DFT results

Ga2AlAs2Sb5 (R3m) by PBEsol → formation energy 0.08 eV/atom
Li4OBrI (I4mm, #107) by r2SCAN → formation energy -1.81 eV/atom